With r²SCAN+rVV10, we obtain for the etch step HCl(g) → Cl (on 1 Hf) + H (on 1 O) (HCl splitting its H-Cl bond, starting over Hf and O) on clean a-HfO2 (1.19 nm² supercell) (remark: one patch of a glass that a learned potential made) a change in zero-point energy on adsorption, before reaction of 0.04 eV and a ΔE_ZPE for the reaction, from isolated reactants to product of 0.14 eV.

With HSE06 on r²SCAN geometries, we obtain for an In atom (neighbours O at 2.02, 2.07, 2.12, 2.19 and 2.35 Å; nearest metal Zn at 3.11 Å; 3.92 Å from the defect) at an O vacancy (charge +1; the missing O was bonded to 1 In, 2 Ga and 1 Zn; nearest metals Ga at 1.9 Å, Ga at 2.1 Å, In at 2.3 Å, Zn at 2.5 Å and Ga at 2.9 Å) in amorphous InGaZnO4 of low density (4.75 g/cm³) (remark: not checked against measurements; a learned potential made the glass; this method's Ga and In couplings were 30 to 70% too small in two measured radicals; the isotropic part lacks core polarization; this form is never the stable one in HSE06) an a_iso(¹¹⁵In) of 153 MHz, a principal ¹¹⁵In hyperfine coupling constant of least magnitude of 151 MHz, a ¹¹⁵In A-tensor principal value (middle by absolute value) of 151 MHz and a ¹¹⁵In HFCC (largest-magnitude principal component) of 156 MHz.

With transition-state theory on r²SCAN+rVV10, we obtain for MoCl5 adsorbed on a full inhibitor layer of 3-hexyne (bound by hexyne → C6H9* + ½ H2; 3.2 per nm²) on pristine Ru(0001) (surface cell area 1.57 nm², p = 10 Pa) (remark: not checked against measurements; each molecule is taken to wait as the bound ion; the adsorbed precursor is ionized, so this holds only at about one per cell; with estimated vibrations) a log10 θeq of the intact molecule at 400 °C, neglecting reactions of -1.4.

With PBEsol on rescaled r²SCAN geometries, we obtain for a free-standing 2.32 nm thick (110) film of Ir [Fm-3m] (17 atomic layers, 300 K, current along [1-10]) (remark: not checked against measurements) a Sharvin conductance per unit width with EF shifted by -0.2 eV of 43.4 G₀/nm, a Sharvin conductance per unit width with EF shifted by -0.1 eV of 44.9 G₀/nm, a Sharvin conductance per unit width with EF shifted by +0.1 eV of 47.5 G₀/nm and a Sharvin conductance per unit width with EF shifted by +0.2 eV of 48.4 G₀/nm.

With r²SCAN+rVV10, we obtain for the etch step (*O)Si(OH)3 + HF(g) → *OH + SiF(OH)3(g) (HF breaking the last Si-O back bond; once the site has reacted with 1 H2O) on α-quartz SiO2(0001) with 9.7 geminal silanols per nm² (1.44 nm² cell) a new O-H bond length in the product of 0.98 Å.

With DFT-r2SCAN, we obtain for the S–Ni complex (S_Si–Ni_i) in Si (silicon) (μ_tot(q = +2) = 0 μB, μ_tot(q = +1) = 1 μB) (remark: such values missed their lab check) an emission bandwidth at 0 K for electron capture by a center of charge +2 of 0.07 eV and a luminescence band width at 0 K for capture of a hole by the defect with charge +1 of 0.08 eV.

Calculations on the reaction MoCl5 → MoCl4* + Cl* at a full inhibitor layer of isopropanol (bound by iPrOH → C3H7O* + ½ H2; 3.9 per nm²) on pristine Mo(110) (surface cell area 1.54 nm², p = 10 Pa) with transition-state theory on r²SCAN+rVV10 (remark: not checked against measurements; other bonds change too; the inhibitors move aside, over an unknown barrier; the product can fall back, so it assumes a further step that takes 1 s; with estimated vibrations) yield a log10 of the net rate per site in s⁻¹ at 250 °C, ignoring competing reactions of 2.3, a log10 of the net rate per site in s⁻¹ at 400 °C, ignoring competing reactions of 1.8 and a log10 of the net rate per site in s⁻¹ at 550 °C, ignoring competing reactions of 1.4.

Calculations on the MoSi2(112) surface reaction HCN* → CH* + N* (tetragonal structure, Si-terminated slab, 16.9 at./nm² of preadsorbed Si) (supercell area of 1.24 nm²) with harmonic transition-state theory on RPBE//rev-vdW-DF2 (remark: the layer has a lower arrangement that the search missed; the barrier may be too high, as the path starts above the reactants' lowest state; the surface itself rearranges; counts from the reactant's rearranged layer; the top may be too high, as its layer is in a higher form than the reactant's) yield a log10 of the probability of reaction per surface impingement from the gas at 300 °C of -4.8.

Calculations on a C atom (in C4H10Ga; bonded to 2 H, C and Ga; one of 2 alike) of the adsorbed product of the step O-H* + GaEt3 → O-GaEt2* + C2H6 on hydroxylated α-Al2O3(0001) (15.3 bridging OH/nm²) (surface coverage 0.73 nm⁻²) with r²SCAN ΔSCF on r²SCAN+rVV10 geometries (remark: not checked against measurements; the product may have lower forms) yield a core-level C 1s binding-energy shift (relative to C bonded to 2 H, C and Ga in gaseous GaEt3) of -1.84 eV, an initial-state part of the C 1s shift (relative to C bonded to 2 H, C and Ga in gaseous GaEt3) of -1.00 eV and a final-state (screening) part of the C 1s shift (relative to C bonded to 2 H, C and Ga in gaseous GaEt3) of -0.84 eV.

Calculations on gaseous CHFBr⁻ (anion of: bromofluoromethyl radical) with ωB97M-V//ωB97X-D3(BJ) yield a ground-state multiplicity of 1.

With DFT-PBEsol, we obtain for wurtzite Al0.75Sc0.25N with Zn on 2.08% of the cation sites and Zr on 2.08% of the cation sites (stress-free, one quasi-random Al34Sc12ZrZnN48 cell) an open-circuit LA velocity along c, vL^D of 8.78 km s⁻¹.